{"compound": "clean NiAl(110) surface", "system": "ordered monolayer of the amine C10H6F17N (R-NH2 → RNH2*, R = 1H,1H,2H,2H-perfluorodecyl), coverage 2.89 molecules nm⁻², 1 per surface cell", "method": "rev-vdW-DF2", "remark": "this kind of calculation missed its lab check; such changes were mostly too negative", "overlayer-induced change in work function ΔW [eV]": -0.87}
{"compound": "W_Ta substitutional defect in amorphous Ta39Al14N47", "system": "mean of the per-site values", "method": "RPBE on r2SCAN geometries", "remark": "not checked against measurements; a learned potential made the glass; sites were chosen for an easy hop of the host's atom", "vacancy binding energy, Eb, with a neighbouring Ta vacancy (positive if attractive) [eV]": -0.09, "migration energy for exchange with a neighbouring Ta vacancy [eV]": 1.43, "ΔQ relative to Ta self-diffusion (ΔEm − Eb, vacancy mechanism, Eb > 0 for attraction) [eV]": 0.08}